Calculated properties

Compound & Space group & System & Theory & Energy relative to the unstrained structure [meV/atom] & Average in-plane stress (tensile positive) [GPa] \\
\hline
Ag3Pt & No. 221 & +2% biaxial strain in the (111) plane & EAM (force field) & 8.356 & 3.902 \\